DFT results

Crystal  Symmetry  Case  Method  Remark  Conduction-band effective mass [mₑ]
SrPbZr2O6  No. 121  -  AM05  -  0.50
Hf2ZrGeO8  No. 8  -  PBEsol+U  doubtful  1.05
Ag2LiScCl6  No. 225  at 4.5 GPa  AM05  -  0.33
Li9P2N  No. 166  +1.5% biaxial strain in the (10-10) plane  GLLB-SC  doubtful  0.45
Ga6AlP3As4  No. 160  +3% uniaxial strain along [11-20], other dimensions held  DFT (PBEsol)  -  0.09
Hf3ZrO8  I-42m  -  DFT-LDA  -  0.79
Zn2GaAl3O8  No. 8  +0.75% biaxial strain in the (001) plane  DFT (PBE)  -  0.29
GeSiN2O  No. 9  +3% biaxial strain in the (010) plane  DFT (PBEsol)  -  0.41
Sr2HfTiO6  No. 25  -1% uniaxial strain along [010]  DFT (PBE)  -  1.54
ordered W0.5Mo0.5S2  -  2D form  DFT (PBE)  -  0.39
ordered Ga0.8Al0.2P  No. 44  -1.5% biaxial strain in the (010) plane  DFT (PBE)  -  0.38
ordered WSe1.5S0.5  -  2D form, +2.4% biaxial strain in its plane  DFT (PBE)  -  0.31